formula & system & functional & remark & log10 of the equilibrium fractional coverage by the intact molecule at 250 °C, ignoring reactions \\
\hline
a-Si$_{3}$N$_{4}$ with 4.3 NH$_{2}$/nm² and 4.3 NH/nm² & (1,3-cyclohexadiene)(p-cymene)ruthenium adsorbed on a full inhibitor layer of acetic acid (bound by AcOH + NH2* → C2H3O2* + NH3; 4.3 per nm²), 1.16 nm² supercell, gas pressure 10 Pa & transition-state theory on rev-vdW-DF2//r2SCAN+rVV10 & not checked against measurements; one patch of a glass that a learned potential made; the slab has a lower form; with estimated vibrations & -7.7 \\
methylated a-SiO$_{2}$ (SiOCH model) with 2.8 Si-CH$_{3}$ and 1.4 OH per nm² & bis(ethylcyclopentadienyl)ruthenium adsorbed, 1.45 nm² supercell, gas pressure 10 Pa & transition-state theory on ωB97M-V//r2SCAN+rVV10 & not checked against measurements; one patch of a glass that a learned potential made; the slab may have a lower form & -5.5 \\
bare ruthenium(0001) & bis(cyclopentadienyl)ruthenium adsorbed on a full inhibitor layer of aniline (bound by aniline → C6H6N* + ½ H2; 1.9 per nm²), less one molecule per cell,, 1.57 nm² supercell, gas pressure 10 Pa & transition-state theory on optB88-vdW//r2SCAN+rVV10 & not checked against measurements; with estimated vibrations & 0.0 \\
amorphous HfO$_{2}$ surface with an OH density of 6.7 nm⁻² & tetrakis(dimethylamido)hafnium adsorbed, 1.19 nm² supercell, gas pressure 10 Pa & transition-state theory on HSE06-D3(BJ)//r2SCAN+rVV10 & not checked against measurements; includes a rearrangement of the surface; one patch of a glass that a learned potential made & -0.4 \\
bare tungsten(110) & HfCl4 adsorbed on a full inhibitor layer of dichlorodimethylsilane (bound by SiMe2Cl2 → SiC2H6* + 2 Cl*; 2.0 per nm²), less one molecule per cell,, 1.48 nm² supercell, gas pressure 10 Pa & transition-state theory on r2SCAN+rVV10 & not checked against measurements; the inhibitors move aside, over an unknown barrier; with estimated vibrations & 0.0 \\
a-Al$_{2}$O$_{3}$ with 7.2 F/nm² & (dimethylamino)trimethylsilane adsorbed, 1.11 nm² supercell, gas pressure 10 Pa & transition-state theory on r2SCAN+rVV10 & not checked against measurements; one patch of a glass that a learned potential made; the slab has a lower form & 0.0 \\